compound & space group & method & formation energy from the elements [eV/atom] \\
\hline
Y2Ni2Ge & Immm & r²SCAN & -0.6 \\
LaSc$_{2}$S$_{4}$ & Cmcm & r²SCAN+rVV10 & -2.4 \\